PBE gives In₄Ga₂As₃Sb₃ (Amm2, #38) a volume of 26 Å³/atom.
GFN1-xTB (tight binding) predicts that Bi₃Te₂Se (P3m1, #156) (-0.8% isotropic strain within the (0001) plane) has a volume of 29 Å³/atom.
SevenNet-0 (machine-learned potential) gives CdTiH₃F₃ (Pmmm, #47) a volume of 18 Å³/atom.
rSCAN predicts that sulvanite-type copper tantalum sulfide (P4̄3m, #215) has a volume of 21 Å³/atom.